crystal & case & functional & remark & nuclear quadrupole coupling constant C_Q of ⁶⁷Zn [MHz] \\
\hline
amorphous Ga-Zn oxide (Ga:Zn = 1:2) & Zn atom (bonded to 4 O; 3.43 Å from the defect) at an O vacancy holding one H (charge +1; as H on metal; the missing O was bonded to 1 Ga and 3 Zn; nearest metals Ga at 1.8 Å, Zn at 2.0 Å, Zn at 2.3 Å, Zn at 3.1 Å and Ga at 3.4 Å) & HSE06 on r2SCAN geometries & such values missed their lab check; a learned potential made the glass; includes a lasting rearrangement of the glass & 21.2 \\
amorphous In-Zn-O with In:Zn = 1:5 & Zn atom (bonded to 4 O at 1.90 to 2.12 Å), defect-free, melt-quenched sample 6 & r2SCAN with semicore states & such values missed their lab check; a learned potential made the glass & -26.1 \\
amorphous Ga-Zn-O with Ga:Zn = 1:5 & Zn atom (bonded to 4 O; 2.84 Å from the defect) at an O vacancy holding one H (charge +1; as H on metal; the missing O was bonded to 1 Ga and 2 Zn; nearest metals Zn at 1.7 Å, Zn at 1.9 Å, Ga at 2.4 Å, Zn at 2.8 Å and Zn at 2.8 Å) & HSE06 on r2SCAN geometries & such values missed their lab check; a learned potential made the glass & 21.2 \\
amorphous Ga-Zn-O with Ga:Zn = 2:1 & Zn atom (bonded to 4 O at 1.90 to 2.06 Å), defect-free, melt-quenched sample 3 & LAK on r2SCAN geometries & such values missed their lab check; a learned potential made the glass; the sign means little, as η is near 1 & 19.5 \\
amorphous In-Ga-Zn oxide (In:Ga:Zn = 1:3:2) & Zn atom (bonded to 4 O; 2.82 Å from the defect) at interstitial H (charge -1; as a hydroxyl; nearest metals Ga at 2.4 Å, Zn at 2.5 Å, In at 2.6 Å, Zn at 2.8 Å and Zn at 2.8 Å) & LAK on r2SCAN geometries & such values missed their lab check; a learned potential made the glass; metals trap two of the electrons, and in HSE06 such forms are almost never as stable as charge +1 & 37.1 \\
amorphous In-Zn-O with In:Zn = 1:3 & Zn atom (bonded to 4 O; 3.45 Å from the defect) at interstitial H (charge -1; as a hydroxyl; nearest metals Zn at 2.3 Å, Zn at 2.4 Å, Zn at 2.5 Å, Zn at 2.5 Å and Zn at 2.5 Å) & HSE06 on r2SCAN geometries & such values missed their lab check; a learned potential made the glass; it may ionize in a larger cell; metals trap two of the electrons, and in HSE06 such forms are almost never as stable as charge +1 & 17.8 \\
amorphous In-Zn-O with In:Zn = 2:1 & Zn atom (bonded to 4 O; 2.84 Å from the defect) at an O vacancy with one H 3.7 Å away (charge -1; as H on metal; the missing O was bonded to 1 In and 2 Zn; the metals nearest to the vacant site are Zn at 1.7 Å, In at 1.8 Å, Zn at 1.8 Å, Zn at 3.0 Å and In at 3.4 Å) & HSE06 on r2SCAN geometries & such values missed their lab check; a learned potential made the glass; it may ionize in a larger cell; metals trap two of the electrons, and in HSE06 such forms are almost never as stable as charge +1 & 23.0 \\
non-crystalline In–Ga–Zn oxide with [In]:[Ga]:[Zn] = 1:1:4 & Zn atom (bonded to 5 O; to 4 O without the defect; 2.53 Å from the defect) at interstitial H (charge +1; as a hydroxyl; nearest metals Zn at 2.4 Å, Zn at 2.4 Å, Zn at 2.5 Å, Zn at 2.7 Å and In at 2.7 Å) & HSE06 on r2SCAN geometries & such values missed their lab check; a learned potential made the glass & 18.5 \\